First-principles data

Within DFT-LDA, a sheet of Sn2SSe2Te (Pm) (1 layer) is found to have a theoretical E_gap of 0.00 eV.